First-principles data

[r2SCAN ΔSCF on r2SCAN+rVV10 geometries] hydroxylated monoclinic HfO2(-111), with 2.3 terminal OH and 2.3 bridging OH per nm², C atom (in C5H5Ru; bonded to H, 2 C and Ru; one of 5 alike) of the adsorbed product of the step O-H* + RuCp2 → O-Ru(C5H5)* + CpH, coverage 0.76 per nm² (remark: its lab check passed, but had no case like this; the product may have lower forms): C 1s core-level binding energy (CLBE, from the surface's pre-adsorption vacuum level, aligned to one measured peak) = 290.00 eV
[HSE06 ΔSCF on r2SCAN+rVV10 geometries] amorphous SiO2 surface with OH at an areal density of 4.1 nm⁻², C atom (in C6H14NSi; bonded to 2 H and 2 C; one of 2 alike) of the adsorbed product of the step O-H* + SiMe3(NC4H8) → O-SiMe2(NC4H8)* + CH4, coverage 0.69 × 10¹⁴ cm⁻² (remark: its lab check passed, but had no case like this; one small patch, and a learned potential made the glass; the surface is metastable, as it has a lower form; the product may have lower forms): C 1s core-level binding energy (CLBE, from the surface's pre-adsorption vacuum level, aligned to one measured peak) = 290.34 eV
[RPBE ΔSCF on r2SCAN+rVV10 geometries] Ru(0001), with a quarter layer of O in hcp hollows (2×2), C atom (bonded to 3 C and Ru; one of 2 alike) of intact adsorbed Ru(EtCp)2, coverage 0.99 per nm² (remark: its lab check passed, but had no case like this; the hole is probably overscreened in this small cell): E_B(C 1s) (E_F = 0, calibrated to one experimental line) = 284.78 eV
[r2SCAN ΔSCF on r2SCAN+rVV10 geometries] amorphous Al2O3 surface with OH at an areal density of 7.2 nm⁻², C atom (in a molecule with no bond to the surface; bonded to 3 H and Si; C-Si 1.86 Å; one of 2 alike) of intact adsorbed SiMe3Cl, coverage 0.90 × 10¹⁴ cm⁻² (remark: its lab check passed, but had no case like this; one small patch, and a learned potential made the glass; the surface is metastable, as it has a lower form; at best metastable, as a reacted form is lower): C 1s core-level binding energy (CLBE, from the surface's pre-adsorption vacuum level, aligned to one measured peak) = 289.25 eV
[r2SCAN ΔSCF on r2SCAN+rVV10 geometries] 2×1-reconstructed Si(100) slab with both atoms of every dimer singly H-terminated, C atom (in C10H14IrO4; bonded to O and 2 C; one of 4 alike) of the adsorbed product of the step Si-H* + Ir(acac)3 → Si-Ir(acac)2* + Hacac, coverage 0.85 × 10¹⁴ cm⁻² (remark: its lab check passed, but had no case like this; the product may have lower forms; less sure, as electrons probably drifted into a level that the hole pulls down): C 1s core-level binding energy (CLBE, from the surface's pre-adsorption vacuum level, aligned to one measured peak) = 291.33 eV
[r2SCAN ΔSCF on r2SCAN+rVV10 geometries] pristine Cu(111), C atom (bonded to 2 C and S) of intact adsorbed PhSH, coverage 1.14 × 10¹⁴ cm⁻² (remark: its lab check passed, but had no case like this): E_B(C 1s) (E_F = 0, calibrated to one experimental line) = 285.26 eV
[PBEsol ΔSCF on r2SCAN+rVV10 geometries] bare non-crystalline InGaZnO4, C atom (bonded to 2 F and C, and to O of the surface; one of 2 alike) of intact adsorbed hexafluorobutadiene, coverage 0.86 × 10¹⁴ cm⁻² (remark: its lab check passed, but had no case like this; one small patch, and a learned potential made the glass; a bond of the surface opens): C 1s core-level binding energy (CLBE, from the surface's pre-adsorption vacuum level, aligned to one measured peak) = 296.01 eV
[PBEsol ΔSCF on r2SCAN+rVV10 geometries] pristine Ir(111), C atom (bonded to 3 H and C) of intact adsorbed acetic acid, coverage 0.98 × 10¹⁴ cm⁻² (remark: the hole is probably overscreened in this small cell; a charge-transfer final state, so the main line may lie higher): E_B(C 1s) (E_F = 0, calibrated to one experimental line) = 285.61 eV